Simulation summary

compound & system & method & remark & result \\
\hline
amorphous Al2O3 with 7.2 OH per nm² & isopropoxodimethylaluminium adsorbed on a full inhibitor layer of bis(dimethylamino)dimethylsilane (bound by SiMe2(NMe2)2 + H* → SiC4H12N* + C2H7N; 1.8 per nm²), less one molecule per cell,, 1.11 nm² cell & r2SCAN+rVV10 & one patch of a glass that a learned potential made; the slab has a lower form & shortest distance from the molecule's Al to the surface's O 1.89 Å; shortest distance from the molecule's O to the surface's Al 1.88 Å; height of the precursor's Al above the undisturbed layer's top heavy atom -1.7 Å; net Bader charge of the adsorbed molecule 0.01 e \\
amorphous SiO2 with 4.1 OH per nm² & trimethylaluminium adsorbed, 1.45 nm² cell & r2SCAN+rVV10 & one patch of a glass that a learned potential made; the slab has a lower form & shortest distance from the molecule's Al to the surface's O 1.99 Å; net Bader charge of the adsorbed molecule 0.03 e \\